DFT results

DFT (PBEsol) predicts that Hf₂SiGe₃N₈ (Cm, #8) has a cell volume per atom of 10.9 Å³/atom.
DFT-LDA predicts that a neutral interstitial hydrogen atom (Hᵢ) in ordered MoS₀.₂₅Se₁.₇₅ (Pm, #6) (24-atom cell, from the pure elements) (remark: doubtful: it includes the strain energy of another functional's geometry) has a defect formation energy of 0.83 eV.
optB88-vdW predicts that the (110) facet of cubic zirconium mononitride (6.5 Å film) has an E_vac − EF of 3.29 eV. When ZrN (Fm-3m) is measured, the work function is 3.9 eV.
SevenNet-l3i5 (machine-learned potential) gives the (010) surface of M'-YTaO4 (P2/c) (10.8 Å film) a surface formation energy of 0.58 J m⁻².
DFT (PBEsol) predicts that the (010) facet of dimolybdenum carbide (Pbcn, #60) (9.0 Å film) has an E_vac − EF of 4.23 eV. In experiments on Mo2C (phase not stated), the work function is 4.74 eV.
DFT (PBE) gives the (100) surface of IrCuAl4 (I422) (12.2 Å film) an E_vac − EF of 4.25 eV.
r2SCAN meta-GGA predicts that the (010) facet of Sn₈AuPd (C222, #21) (17.3 Å film) (remark: doubtful) has a DOS within ~0.2 eV of EF of 0.420 states/eV per atom.
r2SCAN+rVV10 gives a (001)-cut slab of silicon dioxide (about 7 Å thick) an IP of 8.42 eV.
PBE+D3 gives In₂Zn₄AgCuSe₈ (Amm2, #38) a cell volume per atom of 24.5 Å³/atom.
DFT (PBE) gives AlLiPI (R3m, #160) (remark: doubtful: the average over energy may be far from the value at the Fermi level itself, and can even change the other way) a DOS within ~0.4 eV of EF of 0.199 states/eV per atom.
DFT (PBEsol) gives CsRb3H4 (Pm-3m) a ⟨ε∞⟩ of 3.045, a directionally averaged long-wavelength refractive index of 1.745 and a birefringence (ne − no) of 0.000.
r2SCAN meta-GGA predicts that a two-dimensional structure of PtZrSn₂S₄Se₄ has an E_vac − E_CBM of 5.38 eV.
PET-OMat-S (machine-learned potential) predicts that In3GaS6 (R3) has a cell volume per atom of 21.8 Å³/atom.
DFT (PBE) predicts that a (001)-cut slab of tantalum monocarbide (about 9 Å thick) has an E_vac − EF of 3.32 eV.
DFT-LDA predicts that NbTi₂N₃ (I4/mmm, #139) has an E_f of -1.87 eV/atom.
DFT-LDA predicts that the (001) facet of ullmannite nickel antimony sulfide (11.7 Å film) has an E_vac − EF of 4.87 eV.
r2SCAN meta-GGA predicts that the (100) facet of SnPb₂SeTe₂ (Imm2, #44) (8.9 Å film) has a surface formation energy of 0.25 J m⁻².
DFT-LDA gives a sheet of BiBr3 (C2/m) (2 layers) an IP of 6.98 eV.
DFT (PBEsol) gives Hg substituting for Al (site 4 of 5) in In3Al5P8 (Cm) (1 in 10) an a of 26.27 Å, a cell length b of 3.988 Å, a length of lattice vector c of 6.858 Å, an average distance from the impurity site to the 4 nearest atoms of 2.515 Å and a volumetric strain based on volume per atom of 1.018 %.
optB88-vdW predicts that the (010) facet of AlBN₂ (Cm, #8) (5.3 Å film) has an E_vac − E_CBM of 3.21 eV.
RPBE predicts that silver substituting for nickel (Ag_Ni) in NiCoSi₄ (P4/mmm, #123) (1 in 4) (remark: doubtful: it includes the strain energy of another functional's geometry) has a substitution energy E_sub of 3.22 eV.
DFT-LDA gives ZrNbO4 (P-4m2) an a of 3.517 Å and a length of lattice vector c of 4.992 Å.
DFT (PBEsol) predicts that the (101̄0) facet of Ru₂B₃ (P6₃/mmc, #194) (5.0 Å film) has an average distance from each atom to its closest neighbor of 1.970 Å, a film thickness (nucleus to nucleus) of 3.125 Å and a smallest interatomic separation of 1.749 Å.
DFT (PBEsol) gives the (010) facet of Al₅Cu₃Ni₂ (Cm, #8) (6.0 Å film) an average distance from each atom to its closest neighbor of 2.421 Å, a film thickness (nucleus to nucleus) of 4.159 Å and a smallest interatomic separation of 2.363 Å.
TPSS gives the (112̄0) facet of ordered Ga₀.₂Al₀.₈Sb (R3m, #160) (8.7 Å film) an IP of 4.84 eV.
SevenNet-l3i5 (machine-learned potential) predicts that the neutral lanthanum vacancy (V_La) in lanthanum niobate (I4₁/a, #88) (24-atom cell, from the pure elements) has a defect formation energy of 13.98 eV.
DFT (PBEsol) predicts that chlorine substituting for oxygen (Cl_O) (site 2 of 2) in a sheet of molybdenum dibromide dioxide (25% Cl) has an E_vac − E_CBM of 5.60 eV.
r2SCAN meta-GGA gives selenium substituting for phosphorus (Se_P) in Ti₂NP (R3̄m, #166) (25% Se) (remark: doubtful: the average over energy may be far from the value at the Fermi level itself, and can even change the other way) a DOS within ~0.4 eV of EF of 0.437 states/eV per atom.
DFT (PBE) predicts that antimony substituting for silicon (Sb_Si) in Mn₂LaSi₂ (I4/mmm, #139) (under -1.5% of biaxial strain in the (001) plane, 10% Sb) has a DOS within ~0.4 eV of EF of 0.585 states/eV per atom, a spin polarization ratio near the Fermi energy of -13.57 %, a M_tot per cell of 18.54 Bohr magnetons and a largest local spin magnetic moment μ_spin of 2.188 Bohr magnetons.
PBE+D2 predicts that the (001) facet of FeSi-type ruthenium monosilicide (7.0 Å film) (remark: doubtful: it includes the strain energy of another functional's geometry) has a surface formation energy of 2.78 J m⁻².
DFT-LDA gives In₂Al₂P₂AsSb (Pmm2, #25) a bulk modulus of 68 GPa.
DFT-LDA gives K2SnO3 (Pnma) an E_f of -1.92 eV/atom.